With PET-OMAD-S (machine-learned potential), we obtain for ZrSi7C8 [Pm] a formation energy per atom of -0.14 eV atom⁻¹.